Task: estimate the transition-state theory on HSE06-D3(BJ)//r2SCAN+rVV10 result for the etch step (*O)3Si(OCH3) + HCl(g) → (*O)2SiCl(OCH3) + *OH (HCl breaking the Si-O back bond) on α-cristobalite SiO2(101) surface with 4.9 single silanols/nm² (supercell cross-section 1.63 nm²) (remark: r2SCAN+rVV10 missed its lab check on barriers).
Answer: log₁₀[r(1 Torr, 25 °C)/s⁻¹] for reaction from the gas phase (r per free site) -19.6, log₁₀[r(1 Torr, 250 °C)/s⁻¹] for reaction from the gas phase (r per free site) -10.2, log₁₀[r(1 Torr, 600 °C)/s⁻¹] for reaction from the gas phase (r per free site) -5.1, decadic logarithm of the barrier-crossing rate constant in s⁻¹ from the adsorbed state at 25 °C -17.1, decadic logarithm of the barrier-crossing rate constant in s⁻¹ from the adsorbed state at 250 °C -4.4 and decadic logarithm of the barrier-crossing rate constant in s⁻¹ from the adsorbed state at 600 °C 2.4

Q: What does transition-state theory on RPBE//r2SCAN+rVV10 give for the etch step F2(g) → F (on a further Si) + F (on its neighbour Si and the site's own Ge), with the surface's Si-Ge (the named bond) parted (the first reaction of F2 near the Ge-Si back bond of (*Si)2(*SiF)GeF; Ge in place of the reacting Si atom) on Si(100)-(2×1) passivated with one F per dimer atom (two per dimer) (1.18 nm^2 surface supercell) (remark: r2SCAN+rVV10 missed its lab check on barriers; another bond may react more easily)?
A: The log10 of the rate of passing over the activation barrier in s⁻¹ per available site, gas reactant at 1 Torr, 25 °C is -3.5, the log10 of the rate of passing over the activation barrier in s⁻¹ per available site, gas reactant at 1 Torr, 250 °C is -0.6 and the log10 of the rate of passing over the activation barrier in s⁻¹ per available site, gas reactant at 1 Torr, 600 °C is 1.1.